Simulation summary

crystal  system  method  remark  result
freestanding (110)-oriented tetragonal ZrO₂ (P42/nmc) thin film with a thickness of 6 cation layers  indexed on a 3.6 × 3.6 × 5.2 Å cell, with 4 H2O taken up on each face per 26 Å² cell  r2SCAN+rVV10  not checked against measurements; some molecules are loosely bound and turn easily; sensitive to the arrangement of H; the k-mesh can miss a band edge  ionisation energy (mean of both faces) 6.55 eV; electron affinity (mean of both faces) 1.94 eV; calculated band gap (counting any surface states) 4.61 eV
a free-standing (110) film of 8 cation layers cut from tetragonal (P42/nmc) Hf0.5Zr0.5O2  indexed on a 3.6 × 3.6 × 5.2 Å cell, Hf and Zr in alternate planes, in-plane lattice relaxed, with areas as cut, bare  one-shot HSE06 on r2SCAN+rVV10 orbitals and geometries  this method missed its lab check; the k-mesh can miss a band edge  ionisation energy (from the bulk band edge, mean of both faces) 8.99 eV
freestanding (001)-oriented tetragonal HfO₂ (P42/nmc) thin film with a thickness of 6 cation layers  indexed on a 3.6 × 3.6 × 5.2 Å cell, with 2 HF taken up on each face per 25 Å² cell  HSE06 on r2SCAN+rVV10 geometries  not checked against measurements; it may have no barrier to the lower form; sensitive to the arrangement of H; only metastable; the k-mesh can miss a band edge  ionisation energy (mean of both faces) 8.25 eV; electron affinity (mean of both faces) 2.45 eV; calculated band gap (counting any surface states) 5.80 eV